{"formula": "La3MgAg4", "sg": "P4/mmm", "xc": "r2SCAN", "volume [Å³ per atom]": 25.3}
{"formula": "SrRuF6", "sg": "P-1", "xc": "r2SCAN", "electrons per atom (filled shells, Ru 4d)": 5.6, "band centre from the valence band top (filled shells, Ru 4d) [eV]": -4.04, "electrons per atom (filled shells, F 2p)": 5.6, "band centre from the valence band top (filled shells, F 2p) [eV]": -4.80}